r2SCAN+rVV10 predicts that the etch step (*CH2)2(*O)SiF + HF(g) + H2O(g) → (*CH2)2SiF2 + *OH + H2O(g) (HF breaking the Si-O back bond, with H2O as the proton's relay; CH2 in place of two of the site's O neighbours) on α-cristobalite SiO2(101) with 4.9 single silanols per nm² (1.63 nm² cell) (remark: not checked against measurements) has a co-adsorption energy of both molecules before reaction (negative if bound) of -1.40 eV, a reaction energy (from the separated reactants to the separated products) of -0.02 eV, a reaction energy (from the separated reactants to the separated products, at the best site found) of -0.18 eV and a reaction energy (from the separated reactants to the adsorbed products, before desorption) of -0.72 eV.